| Crystal | Space group | Functional | V/N [A^3/atom] |
|---|---|---|---|
| Re2 Si1 W1 | Fm-3m | hybrid DFT (HSE06) | 14 |
| MgRh2Sn4 | R-3m | DFT (PBEsol) | 22 |
| Co1 Ga3 O8 Zn2 | R-3m | DFT (r2SCAN) | 10 |
| Sc2ReCu | Fm-3m | DFT (r2SCAN) | 17 |
| Ba1 Bi1 Cs3 Te3 Zr1 | P21/c | DFT (r2SCAN) | 51 |
| Pt1 Se1 Sn1 | Pbca | r²SCAN+rVV10 | 21 |
| RuIr2ZnGa2Ge2 | Pnn2 | DFT (r2SCAN) | 15 |
| Ga1 S1 Si1 | R-3m | r²SCAN+D4 | 21 |
| Cs1 Nd1 O12 Sb4 | P-31m | DFT (r2SCAN) | 16 |
| B5 Be1 Zr3 | Amm2 | DFT (r2SCAN) | 11 |
| S3 Sn1 Ti1 | Pnma | rev-vdW-DF2 | 21 |
| Hf1 Mg2 N4 Ti1 | R-3m | DFT (r2SCAN) | 11 |
| Al1 Ga2 O12 V3 | C2/m | r²SCAN+U | 11 |
| pyrochlore Y2Zr2O7 | - | r²SCAN0 | 13 |
| Cd2 Ga1 S2 Sb1 | Cmc21 | r²SCAN+rVV10 | 26 |
| Ga2 Sn1 Tc1 | P-421m | r²SCAN+rVV10 | 19 |